Computed values

orthorhombic Ca₃Pt [Pnma] was studied in r2SCAN meta-GGA, where its spectral extent of optical hyperbolicity equals 0.00 eV and its avg. Im ε_inter for λ from 800 to 2500 nm equals 29.